With rev-vdW-DF2 on r2SCAN+rVV10 geometries, we obtain for the reaction Si-O + H2 → Si-H + H-O of one molecule with one Si-O bond in ZrSiO4 (amorphous) (at one 1.59 Å bond picked for a low transition state, with the attacked Si bonded to 4 O, and the leaving O to 1 Si and 1 Zr at an angle of 126° to the bond) (remark: barely checked against measurements; a learned potential made the glass; other bonds change too; probably about 0.2 eV too low, to judge by coupled cluster on molecules; the search is unsure in glasses with a metal; the highest of 2 saddles; the attacked bond doesn't fully break) a transition-state energy (relative to the free gas and the empty glass) of 1.37 eV and an activation barrier (from the molecule's lowest state beside the bond) of 1.19 eV.

With rev-vdW-DF2 on r2SCAN+rVV10 geometries, we obtain for the reaction As-As + HF → As-F + H-As of one molecule with one As-As bond in As2Se3 (amorphous) (at one 2.51 Å bond picked as typical, with the attacked As bonded to 2 Se and 1 As, and the leaving As to 2 Se and 1 As at angles of 94° and 101° to the bond) (remark: barely checked against measurements; a learned potential made the glass; probably about 0.2 eV too low, to judge by coupled cluster on molecules; the highest of 3 saddles; a higher saddle may lie on the way) a transition-state energy (relative to the free gas and the empty glass) of 1.37 eV and an activation barrier (from the molecule's lowest state beside the bond) of 1.59 eV.